Calculated properties

Within PW6B95-D3(BJ)//ωB97X-D3(BJ), the gas-phase protolysis NbHF4 + H2 → NbH2F3 + HF (remark: the same calculation in ωB97M-V missed its lab check on transition metals' reaction enthalpies) is found to have an enthalpy change from reactants to products at 298 K of 162.4 kJ mol⁻¹. Within CCSD(T)//ωB97X-D3(BJ), the homogeneous gas reaction RhCl3 + GeH2 → Rh(GeH2Cl)Cl2 (bond insertion) (remark: the same calculation in ωB97M-V missed its lab check on transition metals' reaction enthalpies; a ground state's spin is unsure; a large T1 diagnostic) is found to have an enthalpy change from reactants to products at 298 K of -328.0 kJ mol⁻¹. Within CCSD(T)//ωB97X-D3(BJ), the SiF3 + GeH3F abstraction channel of the gas-phase SiF4 + GeH3 reaction is found to have an enthalpy change from reactants to products at 298 K of 159.8 kJ mol⁻¹. Within ωB97M-V//ωB97X-D3(BJ), the gas-phase protolysis AlH(CH3)2 + CH3CH2OH → AlH(CH3CH2O)(CH3) + CH4 is found to have an enthalpy change from reactants to products at 298 K of -145.4 kJ mol⁻¹, a reaction free energy ΔG at 100 °C and 1 bar of -134.5 kJ mol⁻¹, a reaction free energy ΔG at 200 °C and 1 bar of -131.0 kJ mol⁻¹, a reaction free energy ΔG at 300 °C and 1 bar of -127.4 kJ mol⁻¹ and a reaction free energy ΔG at 400 °C and 1 bar of -123.6 kJ mol⁻¹. Within PW6B95-D3(BJ)//ωB97X-D3(BJ), the Ga(CH2)(CH3)2 + CHF3 abstraction channel of the gas-phase Ga(CH3)3 + CF3 reaction is found to have an enthalpy change from reactants to products at 298 K of -21.9 kJ mol⁻¹. Within PW6B95-D3(BJ)//ωB97X-D3(BJ), the protonolysis reaction Ta(OH)2Cl3(g) + H2O(g) → Ta(OH)3Cl2(g) + HCl(g) (remark: the same calculation in ωB97M-V missed its lab check on transition metals' reaction enthalpies) is found to have an enthalpy change from reactants to products at 298 K of 3.0 kJ mol⁻¹. Within r²SCAN-D4//ωB97X-D3(BJ), WO(CH3)3F + Al(CH3)3 → WO(CH3)4 + Al(CH3)2F (gas-phase ligand exchange) (remark: not checked against measurements) is found to have an enthalpy change from reactants to products at 298 K of 10.6 kJ mol⁻¹. Within ωB97M-V//ωB97X-D3(BJ), the homogeneous gas reaction MoCl5 + GeH2 → Mo(GeH2Cl)Cl4 (bond insertion) (remark: this method missed its lab check on transition metals' reaction enthalpies; the bond is only partly broken in the product) is found to have an enthalpy change from reactants to products at 298 K of -219.9 kJ mol⁻¹, a reaction free energy ΔG at 100 °C and 1 bar of -157.9 kJ mol⁻¹, a reaction free energy ΔG at 200 °C and 1 bar of -141.1 kJ mol⁻¹, a reaction free energy ΔG at 300 °C and 1 bar of -124.4 kJ mol⁻¹ and a reaction free energy ΔG at 400 °C and 1 bar of -107.8 kJ mol⁻¹. the gas-phase protolysis Rh(MeCp)(chd) + HBr → Rh(chd)Br + MeCpH (MeCpH: 1-methylcyclopentadiene, chd: 1,3-cyclohexadiene) was studied in PBE0-D3(BJ)//ωB97X-D3(BJ) (remark: the same calculation in ωB97M-V missed its lab check on transition metals' reaction enthalpies), where its enthalpy change from reactants to products at 298 K equals 65.7 kJ mol⁻¹. the gas-phase protolysis Rh(CH2CHCHCH2)Cp + CH3C(O)OH → Rh(CH2CHCHCH2)(CH3C(O)O) + CpH was studied in PW6B95-D3(BJ)//ωB97X-D3(BJ) (remark: the same calculation in ωB97M-V missed its lab check on transition metals' reaction enthalpies), where its enthalpy change from reactants to products at 298 K equals 99.0 kJ mol⁻¹. Within r²SCAN-D4//ωB97X-D3(BJ), the gas-phase protolysis Sn(CH3)4 + CH3CH2OH → Sn(CH3CH2O)(CH3)3 + CH4 is found to have an enthalpy change from reactants to products at 298 K of -61.2 kJ mol⁻¹. the gas-phase protolysis MoHCp(CO)3 + N2H4 → MoH(NH2NH)(CO)3 + CpH was studied in PBE0-D3(BJ)//ωB97X-D3(BJ) (remark: the same calculation in ωB97M-V missed its lab check on transition metals' reaction enthalpies), where its enthalpy change from reactants to products at 298 K equals 147.1 kJ mol⁻¹.